Calculated properties

r²SCAN gives an O atom (bonded to 2 In, 1 Ga and 1 Zn; to 1 In, 1 Ga and 1 Zn without the defect; 2.93 Å from the defect) at interstitial H (charge -1; as a hydroxyl; nearest metals Zn at 2.4 Å, In at 2.4 Å, Zn at 2.4 Å, In at 2.5 Å and Zn at 2.9 Å) in amorphous multicomponent oxide with In, Ga and Zn cations in a mole ratio of 5:1:6 (remark: not checked against measurements; a learned potential made the glass; the structure isn't a minimum in HSE06; it may ionize in a larger cell; metals trap two of the electrons, and in HSE06 such forms are almost never as stable as charge +1; without the cell's charged background, about 0.2 eV higher per unit of positive charge; with the core hole its sign may differ) an initial-state O 1s binding-energy shift (relative to its element's mean in the defect-free film) of 0.29 eV and an initial-state O 1s binding-energy shift (relative to the same atom without the defect) of 0.01 eV.
RPBE//r2SCAN+rVV10 predicts that the etch step *TaOCl + *Cl → TaOCl2(g) (the Ta is an adatom, and takes Cl from the terrace) on Cl-covered Ta(110) (3.3 Cl atoms per nm² on the terrace) (1.23 nm² cell) (remark: not checked against measurements; the open-shell product is less sure) has a reaction energy (to the separated products) of 3.43 eV, a desorption energy of the gaseous product of 2.44 eV and a desorption energy of the gaseous product (from its lowest adsorbed form found) of 2.84 eV.
HSE06 gives the Zn_Sn-v_O associate in tetragonal rutile tin dioxide (charge +1, spin 1/2, about Cs symmetry, nucleus: Sn with 6 O at 2.06 to 2.08 Å, 4.82 Å from the atom with the most spin, mean of 2 alike) (remark: the isotropic part lacks core polarization) a principal ¹¹⁹Sn hyperfine value (smallest in size) of 10.3 MHz, a principal ¹¹⁹Sn hyperfine value (middle in size) of 12.7 MHz and a principal ¹¹⁹Sn hyperfine value (largest in size) of 12.8 MHz.
r²SCAN gives an ordered alloy with S on 1 of 16 Ge sites in Ge (Fd-3m) (neutral Ge15S cell of symmetry R3m, in tension along [111], other stresses relaxed) (remark: not checked against measurements; earlier instabilities weren't tested) an ideal tensile strength (first peak of the true stress) of 10.4 GPa, an engineering tensile strain at the peak stress of 17.5 % and a change in the ideal tensile strength from the pure host's of -28.7 %.
G0W0@ωB97X-D3(BJ)//ωB97X-D3(BJ) gives gaseous Mo(PH3) (name: (phosphine)molybdenum) (remark: not checked against measurements; a species has a lower, rearranged form) a binding energy of occupied level 1 (counted from the highest, with levels of like energy grouped) of 5.6 eV, a binding energy of occupied level 2 (counted from the highest, with levels of like energy grouped) of 7.5 eV, a binding energy of occupied level 3 (counted from the highest, with levels of like energy grouped) of 7.9 eV, a binding energy of occupied level 4 (counted from the highest, with levels of like energy grouped) of 11.6 eV, a binding energy of occupied level 5 (counted from the highest, with levels of like energy grouped) of 12.3 eV and a binding energy of occupied level 6 (counted from the highest, with levels of like energy grouped) of 14.6 eV.
r2SCAN+rVV10 predicts that one Si atom on free-standing monolayer h-BN with a divacancy (remark: a trap on the path costs more to leave; only between two bound sites, not for getting free; leaving the opening costs more) has a zero-point correction to the barrier to pass through the sheet from where it lands of -0.01 eV.
RPBE predicts that a single Ag adatom on bare ZrN(100) (remark: the same calculation in r2SCAN+rVV10 missed its lab check on barriers; the program warned about an electronic state) has a hopping diffusion barrier in the easiest direction of 0.016 eV.
r2SCAN+rVV10 predicts that the reaction O-H* + SiBr4 → O-SiBr3* + HBr (first ligand exchange) on hydroxylated monoclinic-phase HfO2(-111) at 2.3 terminal plus 2.3 bridging OH per nm² (1.31 nm² cell) (remark: this method missed its lab check on barriers; a higher saddle may lie on the way; a lower path may exist) has an activation barrier (from the adsorbed state) of 1.39 eV, a transition-state energy (relative to the separated reactants) of -0.30 eV, a reverse barrier (from the adsorbed products) of 0.65 eV and an overall barrier (largest rise from any state to a later one, desorption included) of 1.39 eV.
r²SCAN gives the Ga_Al-v_N associate in wurtzite aluminum nitride (P63mc) (net spin 0 μB at charge +1 and 1 μB at charge 0) (remark: such energies were too low in their lab check) a vertical emission energy if radiative (electron capture at charge +1) of 0.65 eV, a vertical photoionization energy (electron release from charge 0) of 2.33 eV, a vertical emission energy if radiative (hole capture at charge 0) of 2.58 eV and a vertical photoionization energy (hole release from charge +1) of 4.26 eV.
transition-state theory with Eckart tunneling on ωB97M-V//ωB97X-D3(BJ) gives the gas-phase silylation Pt(CH3)3Cp + SiH4 → Pt(SiH3)(CH3)2Cp + CH4 (remark: not checked against measurements; part of the path wasn't followed, so the barrier may be higher; a lower saddle may exist; one step's saddle wasn't found in DFT) a log10 of the reaction probability per collision (100 °C, high-pressure limit) of -26.4, a log10 of the reaction probability per collision (200 °C, high-pressure limit) of -21.9, a log10 of the reaction probability per collision (300 °C, high-pressure limit) of -18.9 and a log10 of the reaction probability per collision (400 °C, high-pressure limit) of -16.7.
r2SCAN+rVV10 gives adsorbed Nb cluster of size n = 6 on Cu(100) (unreacted with the surface) (remark: this method missed its lab check) an energy of the heaped or upright form less the flat-lying form of 1.14 eV.
ωB97M-V/SMD//B3LYP-D4 gives TS1 (Si(OH)3-Ge(SiH3)3 + HF, Si–Ge cleavage, SiGe cluster model, aq.) (3 further explicit waters, etchant at 1 mol/L, associative path; at this point: Si-F forms) a Si-Ge Wiberg bond order (bond to the leaving group) of 0.84, an intrinsic atomic orbital charge on the central Si of 1.61 e, an intrinsic atomic orbital charge on the leaving Ge of -0.37 e and a Si-F Wiberg bond order (forming bond) of 0.20.
PBEsol on HSE06 geometries predicts that the point defect Ni_C in cubic C (carbon) (Fd-3m) (charge -2, spin 1, about C3v symmetry, nucleus: C with 3 C at 1.48 to 1.50 Å and 1 Ni at 1.78 Å, 1.78 Å from the atom with the most spin, mean of 3 alike) has an isotropic ¹³C hyperfine coupling a of 11.7 MHz, an axial ¹³C hyperfine coupling b (A∥ = a + 2b) of 11.9 MHz and a net spin on the atom (in its Voronoi cell) of 0.189 electrons.
rev-vdW-DF2 gives the band of the bend of NH bonded to Mo and N (the lower in wavenumber of 2 such; one mode per cell) at the reacting site after the step O-MoCl4* + N2H4 → O-MoCl3(NHNH2)* + HCl (earlier: MoCl5 binds at O-H and loses Cl as HCl) on α-cristobalite SiO2(101) surface with 4.9 single silanol groups per nm² (1.6 nm² cell) (remark: not checked against measurements; the product may have lower forms) an infrared intensity (per cell, field normal to the surface) of 27 km/mol.
DD-r2SCAN predicts that the point defect Zn_Si in 3C-silicon carbide (net spin 2 μB at charge 0 and 1 μB at charge -1) (remark: such values missed their lab check) has a vertical emission energy if radiative (electron capture at charge 0) of 1.31 eV, a vertical photoionization energy (electron release from charge -1) of 1.97 eV, a vertical emission energy if radiative (hole capture at charge -1) of 0.63 eV and a vertical photoionization energy (hole release from charge 0) of 1.29 eV.
BEEF-vdW on rev-vdW-DF2 geometries predicts that an ordered monolayer of the phosphonic acid C4H11O3P (R-PO(OH)2 → RPO3H* + H*, R = butyl, H* on a surface anion) on bare tetragonal SrTiO3(001), SrO-ended (4.95 molecules per nm², 3 per cell) (remark: not checked against measurements) has a reaction energy per molecule (from the uncoated surface and the gas, negative if favourable) of -2.46 eV.
PBEsol ΔSCF on r2SCAN geometries gives C on O's site next to W on Hf's site in HfZrO4 (Pc) (polar orthorhombic phase, Hf and Zr in alternate (001) planes, charge -2, on the O site with 2 Hf at 2.13 to 2.25 Å and 2 Zr at 2.13 to 2.26 Å, atom: W with 1 C at 1.87 Å and 5 O at 2.10 to 2.21 Å, part of the defect) (remark: such values missed their lab check, which had only other elements) a core-level W 4f binding-energy shift (relative to W on Hf's site at charge +2) of -4.10 eV.
RPBE//rev-vdW-DF2 predicts that the AlH dissociation step on Al-terminated NiAl(100) (AlH(a) → Al(a) + H(a)) (remark: this method puts whole depositions too far uphill) has a reaction energy (each species adsorbed separately) of -0.15 eV.
HISS predicts that an O vacancy in amorphous In-Ga-Zn oxide (In:Ga:Zn = 2:1:1) (171-atom sample no. 4) (remark: a learned potential made the glass; not checked against measurements; corrected for the glass's own relaxation) has a transition level below conduction band (+2/0, between each charge's most stable site) of -0.06 eV.
r2SCAN on r2SCAN+rVV10 geometries predicts that a free-standing (001) film of 6 cation layers cut from monoclinic (P21/c) Hf0.5Zr0.5O2 (Hf and Zr in alternate planes, 2×1 cell, bare, doped with 2 Y for Hf and 1 O vacancy per 53 Å² cell, dopants in the second cation layer at the face with the lower vacuum level before doping) (remark: not checked against measurements) has a solution energy (taking up bixbyite Y2O3 and giving off monoclinic HfO2) of 0.520 eV per Y and a change on doping in the vacuum-level step (face with the higher vacuum level before doping minus face with the lower vacuum level before doping) of -0.60 eV.
G0W0@ωB97X-D3(BJ)//ωB97X-D3(BJ) predicts that gaseous ZnCl(OtBu) (name: (tert-butoxo)chlorozinc) (remark: not checked against measurements) has a binding energy of occupied level 8 (counted from the highest, with levels of like energy grouped) of 13.4 eV, a binding energy of occupied level 9 (counted from the highest, with levels of like energy grouped) of 14.3 eV, a binding energy of occupied level 10 (counted from the highest, with levels of like energy grouped) of 15.5 eV, a binding energy of occupied level 11 (counted from the highest, with levels of like energy grouped) of 15.7 eV, a binding energy of occupied level 12 (counted from the highest, with levels of like energy grouped) of 17.6 eV and a binding energy of occupied level 13 (counted from the highest, with levels of like energy grouped) of 18.2 eV.
DD-RSH-CAM predicts that the point defect P_i in cubic ordered Mg0.75Cd0.25Te (P-43m) (an ordered alloy) (remark: a lower state may be missing; a charge may not be stable; this method missed its lab check on levels) has an emission width at 300 K (electron capture at charge 0) of 0.34 eV.
PBEsol on r2SCAN geometries predicts that the recoil ejection of SiBr from the surface of β-Si3N4(0001) with 6.0 NH2 and 6.0 NH per nm², then modified (NH2 replaced by Br: 0.7 per nm²) (kick along the outward normal to the group SiBr as a whole, which has 3 Si-N bonds to the surface and whose Si lies 2.30 Å below the highest atom, 1.50 nm² cell at 0 K) (remark: not checked against measurements) has a frozen-atom removal energy (to take neutral SiBr far away with every atom frozen) of 12.94 eV.
HSE06 ΔSCF on r2SCAN+rVV10 geometries gives a surface O atom (bonded to H and 2 Zn; donating an H bond to O; 0.2 Å above the adsorbate-free surface's top heavy atom) beside the adsorbed product of the step O-ZnEt* + H2O2 → O-Zn(OEt)* + H2O (earlier: ZnEt2 binds at O-H and loses Et as C2H6) on hydroxyl-terminated wurtzite ZnO(0001) with bridging OH at a surface density of 5.6 nm⁻² (coverage 0.92 per nm²) (remark: its lab check passed, but had no case like this; the slab has an unscreened polarization field; the slab's own field lowers the top's lines by roughly 0.2 eV against the substrate's; the product may have lower forms) a core-level O 1s binding energy (from the vacuum level of the adsorbate-free surface, calibrated to one measured line) of 533.19 eV and a core-level O 1s binding-energy shift (relative to the substrate's own line) of 0.08 eV.